formula & space group & case & theory & result \\
\hline
ScFeIn & I4mm & - & BEEF-vdW & average DOS within approximately ±0.4 eV of the Fermi level 0.823 states/eV per atom; degree of spin polarisation around EF -50.44 %; highest spin moment of any atom 1.671 μB \\
RuMo2Nb3 & P4/mmm & - & DFT (r2SCAN) & average DOS within approximately ±0.4 eV of the Fermi level 0.593 states/eV per atom; highest Γ-point phonon frequency of the simulation cell 265.0 cm-1 \\
Zn2Ag2Ca3P4 & P-3m1 & - & DFT (LDA) & average DOS within approximately ±0.4 eV of the Fermi level 0.105 states/eV per atom \\
Sc6Bi2SbS3 & C2/m & - & DFT (r2SCAN) & average DOS within approximately ±0.4 eV of the Fermi level 0.474 states/eV per atom; highest Γ-point phonon frequency of the simulation cell 295.9 cm-1; energy of mixing ΔE_mix (reference states: Sc2BiS and Sc2SbS, both in space group R-3m) 1.361 meV atom⁻¹ \\
Ti5SiMo2Ru4 & I4/mmm & - & rVV10 & average DOS within approximately ±0.4 eV of the Fermi level 0.665 states/eV per atom \\
Cu5Au2Ag & Cmmm & - & DFT (LDA) & average DOS within approximately ±0.4 eV of the Fermi level 0.279 states/eV per atom \\
Co6Ti4ScLu & I4/mmm & - & rVV10 & average DOS within approximately ±0.4 eV of the Fermi level 0.861 states/eV per atom; degree of spin polarisation around EF 16.30 %; highest spin moment of any atom 0.855 μB \\
LuLaH4 & P4/nmm & superlattice with a 2 + 2 repeat & PBEsol+SOC & average DOS within approximately ±0.4 eV of the Fermi level 0.262 states/eV per atom \\